Calculated properties

Ge4SeTe3 (space group Cm, monoclinic), -1.2% (001) biaxial strain | DFT-r2SCAN | elastic strain energy: 1.513 meV per atom | average in-plane stress (tensile positive): -0.678 GPa
SrHfSe3 (strontium hafnium selenide) (space group Amm2, orthorhombic) | DFT-r2SCAN | conduction-band effective mass: 0.45 m_0
In6AsP5 (space group P31m, trigonal), applied [11-20]–[1-100] shear of +4.5% | DFT-HSE06 | computed bandgap energy: 1.1 eV
TaMo2Se2Te4 (space group P3m1, trigonal) | rVV10 | V/N: 26 A^3/atom
Li3AgLu4Se8 (space group P-3m1) | HSE12s | computed bandgap energy: 2.1 eV
Hf2Ag2ZnF14 (space group C2/m, monoclinic) | SevenNet-l3i5 (machine-learned potential) | min. optical phonon freq. at Γ (imag. as negative): 50.12 cm^-1
K3TaSe4 (space group I-42m, tetragonal) | DFT-PBEsol | Hill shear modulus: 1.67 GPa | Young's modulus (Voigt–Reuss–Hill average): 4.83 GPa | elastic stiffness c11: 20.59 GPa | elastic stiffness c12: 13.00 GPa | elastic stiffness c13: 13.52 GPa
Li3NbO4 (space group I-42m) | DFT-HSE06 | computed E_g^dir: 7.103 eV | hole effective mass (harmonic mean over directions): 1.991 m_0